First-principles data

| formula | case | theory | bond length between Pt and the ligand C atom [Å] | min. bond length (Pt-OH) [Å] | longest Pt–OH bond [Å] | shortest Pt–O(water) distance [Å] | d_max(Pt–OH2) [Å] |
|---|---|---|---|---|---|---|---|
| aqueous [Pt(C5H7O2)(OH)3(H2O)2] | octahedral, singlet, ligand bound by 1 C; ligand, in any protonation state: acetylacetonate | B3LYP-D4/C-PCM with no outer waters | 2.072 | 1.967 | 2.019 | 2.114 | 2.233 |